At the TASK level, beta-cesium lead bromide (under uniaxial strain of -2% in the [001] direction) (remark: doubtful: the result may have an error that comes from the set-up or the analysis) shows a CBM effective mass of 0.30 m_e.
At the DFT-LDA level, AuSr₂LiO₄ [P4/mmm, no. 123] shows a CBM effective mass of 0.32 m_e.
According to r²SCAN+D3(BJ)-ATM, C₁₄H₂₂CuN₄ [P1̄, no. 2] (under 1 GPa) (remark: doubtful) has a CBM effective mass of 4.39 m_e.
According to optPBE-vdW, InNa₂BS₄ [I4̄, no. 82] has a CBM effective mass of 0.34 m_e.
According to DFT (PBEsol), Na₂CsP [Fm3̄m, no. 225] (remark: doubtful) has a CBM effective mass of 0.32 m_e.
According to rVV10, C₄H₈CuN₂O₄ [P2₁/c, no. 14] (under 4 GPa) (remark: doubtful) has a CBM effective mass of 2.68 m_e.
According to MN12-L, gallium(III) sulfide (Ga₂S₃) [Cm, no. 8] has a CBM effective mass of 0.33 m_e.
At the HSE06 hybrid DFT level, IrAuS4 [P2/m] shows a CBM effective mass of 0.47 m_e.
At the DFT (PBEsol) level, ordered Cs₀.₅Rb₁.₅ZnSn [Pm, no. 6] shows a CBM effective mass of 0.70 m_e.
According to r2SCAN meta-GGA, SnZnGeO₅ [C2/c, no. 15] has a CBM effective mass of 0.28 m_e.
At the TASK level, Nb3TeCl7 [P3m1] shows a CBM effective mass of 2.19 m_e.
At the DFT (PBEsol) level, In3AsS3 [Cm] (remark: doubtful: the gap is so narrow that the bands may be inverted) shows a CBM effective mass of 0.10 m_e.
At the PBEsol+D3(BJ) level, TeAsBr [P3m1, no. 156] shows a CBM effective mass of 0.25 m_e.
At the rev-vdW-DF2 level, trigonal Se [P3121] (+1.5% uniaxial strain along [11-20]) shows a CBM effective mass of 0.11 m_e.
According to HSE06 hybrid DFT, Al₂RuTi [F4̄3m, no. 216] has a CBM effective mass of 0.43 m_e.
At the DFT (PBEsol) level, Ta₃HfO₆ [R3̄, no. 148] shows a CBM effective mass of 2.74 m_e.
According to rVV10, C₂Cl₄N₃P [Cmcm, no. 63] (under 1 GPa) (remark: doubtful) has a CBM effective mass of 3.04 m_e.
According to MS2, CrLiRb₂H₆ [P3̄m1, no. 164] has a CBM effective mass of 1.23 m_e.
According to BEEF-vdW, MnBeSe2 [I-42d] (remark: not the ground state) has a CBM effective mass of 3.17 m_e.
At the GLLB-SC level, ordered Ga₀.₅Al₀.₅P [P3m1, no. 156] (+1% equibiaxial strain in (0001)) (remark: doubtful) shows a CBM effective mass of 0.30 m_e.
At the DFT-LDA level, Ga₂STe₂ [Imm2, no. 44] (-1.5% equibiaxial strain in (100)) (remark: doubtful) shows a CBM effective mass of 0.14 m_e.
At the rev-vdW-DF2 level, strontium titanate (SrTiO₃) [P4mm, no. 99] (lattice parameters set to BaTiO₃ values) shows a CBM effective mass of 0.65 m_e. Measurements on SrTiO3 (phase not stated) find an electron mass of 5.1 m_e (7.5e+19 carriers per cm³, 4.2 K, density-of-states, all ellipsoids, n-type hydrogen-reduced, magnetic susceptibility).
At the r2SCAN meta-GGA level, YVNO [P4/mmm] shows a CBM effective mass of 0.37 m_e.
At the rVV10 level, CH₄N₂O [P2₁2₁2, no. 18] shows a CBM effective mass of 0.84 m_e.
At the vdW-DF2 level, SrTaNO2 [Ima2] shows a CBM effective mass of 0.49 m_e.
According to DFT (PBEsol), ZnTlGaSe2Te2 [C2] (on the lattice of ZnInGaSe2Te2) (remark: doubtful: the gap is so narrow that the bands may be inverted) has a CBM effective mass of 0.17 m_e.
At the optB88-vdW level, Ca2SiS4 [P21/m] shows a CBM effective mass of 0.60 m_e.
At the LAK level, PbCO3 [Pmmn] shows a CBM effective mass of 2.74 m_e.
According to r²SCAN+rVV10, Cd3PbS2Te2 [R3m] has a CBM effective mass of 0.20 m_e.
According to HSE06 hybrid DFT, RhInF₆ [R3̄, no. 148] has a CBM effective mass of 1.33 m_e.
At the r2SCAN meta-GGA level, GdCuF6 [R-3m] (on the lattice of LaCuF6) (remark: doubtful) shows a CBM effective mass of 1.23 m_e.
According to rVV10, ZrSO [Pnma] (remark: doubtful) has a CBM effective mass of 2.98 m_e.